DFT results

reaction Ir(cod)* + O* → Ir(cyclo[CCH2CH2CHCHCH2CH2CH])* + OH* on Ir(211), cod: 1,5-cyclooctadiene by rev-vdW-DF2 → C-H separation at the saddle point for the dissociating bond 1.30 Å, hydrogen-oxygen distance in the activated complex (bond being formed) 1.37 Å, transition-state imaginary-mode wavenumber with immobile slab atoms, sign dropped 1279 cm⁻¹, transition-state net Bader charge of the adsorbate -0.34 e, zero-point energy contribution to the forward activation barrier -0.15 eV
CH3OH* → CH2OH* + H* on the Si-terminated Mo3Si(110) surface by rev-vdW-DF2 (remark: the barrier may be too low, as DFT didn't follow the whole path) → C-H separation at the saddle point for the dissociating bond 1.70 Å, transition-state imaginary-mode wavenumber with immobile slab atoms, sign dropped 329 cm⁻¹, transition-state net Bader charge of the adsorbate -0.55 e, zero-point energy contribution to the forward activation barrier -0.17 eV
the reaction Ru(C2H5)* → Ru(CH3CH)* + H* on Ru(10-15) by rev-vdW-DF2 → C-H separation at the saddle point for the dissociating bond 1.62 Å, transition-state imaginary-mode wavenumber with immobile slab atoms, sign dropped 780 cm⁻¹, transition-state net Bader charge of the adsorbate -0.23 e, zero-point energy contribution to the forward activation barrier -0.11 eV
*CCCHO → *CCCO + *H over Rh(211) by rev-vdW-DF2 → C-H separation at the saddle point for the dissociating bond 1.42 Å, transition-state imaginary-mode wavenumber with immobile slab atoms, sign dropped 371 cm⁻¹, transition-state net Bader charge of the adsorbate -0.59 e, zero-point energy contribution to the forward activation barrier -0.13 eV
Langmuir–Hinshelwood step cyclo[C(CHCH)CCHCHCHCH](a) + O(a) → cyclo[C(CHCH)CCCHCHCH](a) + OH(a) over Mo(321) by rev-vdW-DF2 → C-H separation at the saddle point for the dissociating bond 1.53 Å, hydrogen-oxygen distance in the activated complex (bond being formed) 1.27 Å, transition-state imaginary-mode wavenumber with immobile slab atoms, sign dropped 1479 cm⁻¹, transition-state net Bader charge of the adsorbate -3.11 e, zero-point energy contribution to the forward activation barrier -0.10 eV
elementary step CH2OH* → CHOH* + H* on the Si-terminated (011) surface of PtSi (axes b < a < c) by rev-vdW-DF2 (remark: the barrier may be too low, as DFT didn't follow the whole path) → C-H separation at the saddle point for the dissociating bond 1.99 Å, transition-state imaginary-mode wavenumber with immobile slab atoms, sign dropped 478 cm⁻¹, transition-state net Bader charge of the adsorbate -0.48 e, zero-point energy contribution to the forward activation barrier -0.16 eV
loss of one H atom from adsorbed CH3C(CH)NCHCHNC(CH3)CH3 to the Al/Ni-terminated NiAl(110) surface, leaving CH3C(CH)NCHCHNC(CH2)CH3* and H* by rev-vdW-DF2 → C-H separation at the saddle point for the dissociating bond 1.72 Å, transition-state imaginary-mode wavenumber with immobile slab atoms, sign dropped 745 cm⁻¹, transition-state net Bader charge of the adsorbate -2.08 e, zero-point energy contribution to the forward activation barrier -0.18 eV
*CHCHCHCHCO → *CCHCHCHCO + *H over Co(0001) by rev-vdW-DF2 → C-H separation at the saddle point for the dissociating bond 1.65 Å, transition-state imaginary-mode wavenumber with immobile slab atoms, sign dropped 762 cm⁻¹, transition-state net Bader charge of the adsorbate -1.25 e, zero-point energy contribution to the forward activation barrier -0.12 eV